Calculated properties

ZrS2 in P-3m1, 2D sheet, 1 ML | PBE+D3(BJ) | avg. NN distance r_NN: 2.562 angstrom | vertical height h between the lowest and highest atoms: 2.920 angstrom | cell parameter a: 3.647 angstrom
Li16Nb2N8O in R-3, neutral V(Li) defect (next to 5 Li and 4 N), supercell size: 27 atoms | DFT-PBE | total magnetic moment per cell: 1 μ_B | max. atomic spin moment m_s: 0.200 μ_B
TaCo2Ni in R-3m | DFT-r2SCAN | volume: 11.9 Å3/atom
BaCd2Sb2 in P-3m1, neutral V(Cd) defect, supercell size: 30 atoms | DFT-PBEsol | average DOS within approximately ±0.4 eV of the Fermi level: 0.277 states/eV per atom
Mo3Se2S4 in P1 | PET-MAD-S 1.6+D3(BJ) (machine-learned potential) | bulk modulus K: 46 GPa
Cd3Ga2GeO8 in Cm | DFT (LDA) | formation energy per atom: -1.70 eV atom⁻¹
CoNiSi4 in R-3m, (11-20) face, 3.8 Å thin film | DFT-PBE | avg. NN distance r_NN: 2.302 angstrom | distance between the top and bottom atomic planes of the slab: 2.106 angstrom | shortest interatomic contact: 2.288 angstrom
periclase (MgO), (110) face, 10.4 Å thin film | r2SCAN+D4 | theoretical minimum direct energy gap: 2.664 eV; vs measured: bulk MgO (rock salt, Fm-3m): band gap 7.7 eV
Cu4Zr3Pd in Im-3m | PET-OMat-S (machine-learned potential) | formation energy per atom: -0.11 eV atom⁻¹
Ni3PtSi4 in Pm | DFT (LDA) | average DOS within approximately ±0.4 eV of the Fermi level: 0.294 states/eV per atom
KI in Fm-3m, Cl(I) defect, 1 out of 16 | PBE0@PBE | theoretical widest DOS gap near the Fermi level E_F: 5.540 eV | theoretical E_LUMO − E_HOMO: 5.540 eV; vs measured: undoped KI (rocksalt, Fm-3m): band gap 6.0 eV
Cs3RbSe6 in Cm | DFT-PBEsol | mass per unit volume: 4.525 g cm⁻³ | avg. NN distance r_NN: 2.840 angstrom | cell parameter a: 11.56 angstrom | unit-cell parameter b: 7.641 angstrom | lattice constant c: 7.961 angstrom | interaxial angle β in the conventional cell: 90.43 deg
Th2SeS5 in Pm, 2D sheet, 1 ML | HSEsol (remark: doubtful) | electron affinity: 4.07 eV
La4Hf2ZrO12 in R-3 | DFT-PBEsol | mass per unit volume: 7.765 g cm⁻³ | avg. NN distance r_NN: 2.136 angstrom | cell parameter a: 5.786 angstrom | lattice constant c: 26.46 angstrom | average bond length from Zr to its 6 closest atoms: 2.088 angstrom | average bond length from Hf to its 6 closest atoms: 2.088 angstrom
TiVO4 in Cmmm, (010) face, 13.1 Å thin film | DFT-r2SCAN | work function Φ: 5.77 eV
NbWSe4 in P-6m2, neutral V(Nb) defect, 24-atom supercell, referenced to the pure elements | optB88-vdW (remark: doubtful: it includes the strain energy of another functional's geometry) | defect formation energy: 3.93 eV
PdAuSn2 in P-3m1, (10-10) face, 7.3 Å thin film | DFT-PBE | work function Φ: 4.08 eV
rh-In2O3, (0001) face, 7.3 Å thin film | revPBE+D3(BJ) | electron affinity: 4.92 eV; vs measured: In2O3 (Ia-3): electron affinity 4.5 eV
CdMgTe2 in P3m1, (11-20) face, 6.9 Å thin film | HSE06@PBE | IP: 6.05 eV
Sr2PbO4-type Cd2SnO4, (010) face, 10.0 Å thin film | PBE+D3 | theoretical minimum direct energy gap: 0.723 eV
GeSiO4 in P21, (001) face, 21.1 Å thin film | HSE06@PBE | theoretical minimum direct energy gap: 4.832 eV
ZrTiSi2 in Pmn21, (010) face, 13.5 Å thin film | DFT-r2SCAN | work function Φ: 2.52 eV
NaGdO2 in I41/amd, (001) face, 5.3 Å thin film | SevenNet-l3i5 (machine-learned potential) | γ_surf: 0.65 J/m²
PdNi in P-6m2, (11-20) surface, 8.0 Å film | DFT-r2SCAN | net magnetization: 0.63 μB per atom